When As incorporated on the S sublattice in a sheet of Re2SSeTe2 (1 out of 6) is calculated with HSE06 hybrid DFT (remark: doubtful: the cell isn't fully relaxed), the theoretical widest gap near the Fermi level is 1.272 eV and the theoretical gap between filled and empty levels is 0.000 eV.
When Sn on the Pb site (site 2 of 2) in monoclinic CdPb<sub>4</sub>Te<sub>5</sub> (space group C2/m, monoclinic) (1-in-12 replacement) is calculated with DSH, the theoretical widest gap near the Fermi level is 0.621 eV and the theoretical gap between filled and empty levels is 0.621 eV.
When P on the S site (site 1 of 2) in monoclinic CdCu<sub>2</sub>GeS<sub>3</sub>Te (space group Cm, monoclinic) (1-in-12 replacement) is calculated with HSE06 hybrid DFT, the theoretical widest gap near the Fermi level is 0.881 eV and the theoretical gap between filled and empty levels is 0.000 eV.
We ran DD-RSH-CAM on a neutral Mn-on-Tl antisite defect in cubic MnCdTl<sub>2</sub>F<sub>6</sub> (space group Fm-3m, cubic) (30-atom simulation cell) and found that its theoretical widest gap near the Fermi level is 4.114 eV, its theoretical gap between filled and empty levels is 0.000 eV, its net spin moment of the cell is 19 μB and its largest spin moment on one atom is 4.724 μB.
When monoclinic Ga<sub>5</sub>InP<sub>5</sub>As (space group Cm, monoclinic) is calculated with vdW-DF-cx, the theoretical widest gap near the Fermi level is 0.560 eV and the theoretical gap between filled and empty levels is 0.560 eV.
We ran DD-r2SCANH on tetragonal Al<sub>5</sub>AsSb<sub>4</sub> (space group I-4, tetragonal) and found that its theoretical widest gap near the Fermi level is 1.970 eV and its theoretical gap between filled and empty levels is 1.970 eV.
We ran r2SCAN+rVV10 on vanadium on the Cr site in monoclinic CrPO<sub>5</sub> (space group Cc, monoclinic) (1-in-4 replacement) and found that its theoretical widest gap near the Fermi level is 1.531 eV and its theoretical gap between filled and empty levels is 1.531 eV.
We ran TASK on Zn on the Al site (site 3 of 3) in orthorhombic Al<sub>3</sub>InPAs<sub>3</sub> (space group Pmm2, orthorhombic) (1-in-12 replacement) and found that its theoretical widest gap near the Fermi level is 2.135 eV and its theoretical gap between filled and empty levels is 0.000 eV.
We ran HSE06 hybrid DFT on La2ZnO4 (space group P-1) and found that its theoretical widest gap near the Fermi level is 4.637 eV and its theoretical gap between filled and empty levels is 4.637 eV.
We ran HSE06 hybrid DFT on Sb substituting for Si in Mg2SiO4 (space group P-3m1) (1 in 6) and found that its theoretical widest gap near the Fermi level is 2.927 eV, its theoretical gap between filled and empty levels is 1.474 eV, its net spin moment of the cell is 1 μB and its largest spin moment on one atom is 0.303 μB. Measurements on undoped Mg2SiO4 (forsterite, Pnma) find a band gap of 8.7 eV (300 K, normal-incidence specular reflectance).
When a neutral Se-on-Te antisite defect in rhombohedral ZnMgSeTe (space group R3m, rhombohedral) (28-atom simulation cell) is calculated with EV93, the theoretical widest gap near the Fermi level is 1.286 eV and the theoretical gap between filled and empty levels is 1.286 eV.
When Mn on the Cu site in stannite-type HgCu<sub>2</sub>GeS<sub>4</sub> (1-in-8 replacement) is calculated with r2SCAN0 (remark: doubtful: the moment doesn't fit the electron count, so bands are partly filled on this k-mesh), the theoretical widest gap near the Fermi level is 1.243 eV, the theoretical gap between filled and empty levels is 0.000 eV, the net spin moment of the cell is 5 μB and the largest spin moment on one atom is 4.473 μB. Experimentally, undoped HgCu2GeS4 (high-temperature orthorhombic, Pmn21) has a band gap of 1.6 eV.